Computed values

| formula | symmetry | theory | computed gap's slope with the logarithm of the volume [eV] | gap's slope with pressure [meV per GPa] | computed least direct gap's slope with the logarithm of the volume [eV] |
|---|---|---|---|---|---|
| CsGaTe2 | C2/c | r²SCAN+rVV10 | 1.53 | -120.1 | 1.10 |